Simulation summary

Calculations on Zn substituting for Tl in Tl2CrFeF6 (space group I4/mmm) (1 in 6) with optB88-vdW yield a net μ_spin per cell of 22.92 Bohr magnetons and a largest local magnetic moment (spin contribution) of 3.619 Bohr magnetons.
Calculations on the (110) surface of RhAg3Zn4 (space group P4/mmm) (10.8 Å film) with HISS yield a workfunction of 4.54 eV.